DFT results

When V6NiGa in Pm-3 is calculated with r2SCAN, the volume is 13.0 Å³/atom.

When ordered GeSe0.8S0.2 in R3m is calculated with r²SCAN+rVV10, the volume is 22.4 Å³/atom.

When Ir2LiO6 in P321 is calculated with r2SCAN, the volume is 9.7 Å³/atom.

When CaCd2O3 in Imm2 is calculated with r²SCAN+rVV10, the volume is 16.5 Å³/atom.